Within HSE06, rock-salt NaF (space group Fm-3m) is found to have a TO phonon at Γ of 238 cm⁻¹. In experiments on it, the zone-centre TO phonon is 239 cm⁻¹ (rock-salt, neutron scattering).
Within r2SCAN, NaCl-type SrSe is found to have a TO phonon at Γ of 135 cm⁻¹. As measured, it has a zone-centre TO phonon of 141 cm⁻¹.
Within revPBE+D3, tetragonal rutile SnO2 (remark: the highest polar mode's) is found to have a TO phonon at Γ of 574 cm⁻¹.
Within BLYP, alpha-MoO3 (space group Pnma) (remark: it relaxed far from the starting structure; the highest polar mode's) is found to have a TO phonon at Γ of 1003 cm⁻¹.